Within r2SCAN, cubic Ir7Sn in No. 225 is found to have a formation energy of 0.01 eV per atom.
tetragonal Sr4Bi2O in No. 139 was studied in r2SCAN+rVV10, where its bulk modulus equals 43 GPa.